Calculated properties

| formula | space group | method | cell volume per atom [A^3/atom] |
|---|---|---|---|
| TcAs₂₃Te₂₄Se₂₄ | P1, no. 1 | r²SCAN+rVV10 | 28.6 |
| VFeOsAl | F4̄3m, no. 216 | DFT (r2SCAN) | 12.5 |
| KCu₂SbSe₄ | I4̄2m, no. 121 | r²SCAN+rVV10 | 25.7 |
| Zn₈SeS₇ | Pmn2₁, no. 31 | r²SCAN+rVV10 | 19.7 |
| MnIr2Au2Al | P4mm | DFT (r2SCAN) | 15.1 |
| Ge₅Si₁₁ | P1, no. 1 | hybrid DFT (HSE06) | 20.9 |
| Ba₃GaTe₄Br | I4/mcm, no. 140 | DFT-PBEsol | 34.3 |
| BaCaSi | P6₃mc, no. 186 | r²SCAN+rVV10 | 32.6 |
| Cu₁₃NiO₈ | Cm, no. 8 | DFT (r2SCAN) | 12.7 |
| Y₄Pt₉Al₂₄ | Amm2, no. 38 | DFT (r2SCAN) | 16.9 |
| Sc2ON | I41/amd | DFT (r2SCAN) | 11.2 |
| Nb₃W₂Si₃C | P6₃/mcm, no. 193 | DFT (r2SCAN) | 14.0 |